Computed values

r²SCAN gives an O atom (bonded to 1 In, 1 Ga and 1 Zn; 2.84 Å from the defect) at an O vacancy holding one H (charge -1; as H on metal; the missing O was bonded to 1 In, 1 Ga and 2 Zn; nearest metals Ga at 1.9 Å, Zn at 2.4 Å, Zn at 2.5 Å, In at 2.9 Å and Ga at 3.4 Å) in melt-quenched amorphous InGaZnO4 (quench rate 270 K/ps) (remark: such values missed their lab check; a learned potential made the glass; it may ionize in a larger cell; metals trap two of the electrons, and in HSE06 such forms are almost never as stable as charge +1) a ¹⁷O QCC (C_Q) of 5.05 MHz and an asymmetry ηQ of the quadrupole coupling tensor of 0.55.